Formula	Symmetry	Case	Theory	Calculated E_g [eV]
Be2Mg3Se5	R3m	-	DD-r²SCANH	4.49
AlO4W	C2/m	-	GGA-PBEsol	1.08
ordered GaP0.5As0.25Sb0.25	Pmm2	-	GGA-PBEsol	0.35
BeTe4Zn3	P-43m	ε_biax = +1.5% in the (111) plane, all other strains zero	DFT-LDA	1.33